formula; symmetry; case; method; remark; defect formation energy [eV]
AlBN2; R3m; neutral B-on-Al antisite, 64-atom cell, from the pure elements; DFT (LDA); doubtful: it includes the strain energy of another functional's geometry; 0.17
La2PtAl3; R-3m; neutral Va_Pt center, supercell size: 24 atoms, reference: pure elements; rMS-RPBEl; doubtful: it includes the strain energy of another functional's geometry; 3.07
Pt4Pd5In4; P-1; neutral Va_Pd center (site 3 of 3), supercell size: 26 atoms, reference: pure elements; optB88-vdW; doubtful: it includes the strain energy of another functional's geometry; 0.84
Fe4PtPd3; Cmmm; neutral Pd vacancy (site 2 of 3), 32-atom cell, from the pure elements; DFT-r2SCAN; doubtful: it includes the strain energy of another functional's geometry; 1.83